At the DFT (r2SCAN) level, Co interstitial in a-Al3O3N (charge +1, mean over cells' lowest sites) (remark: this method missed its lab check; a learned potential made the glass) shows a minimum interatomic distance to Co of 2.00 Å.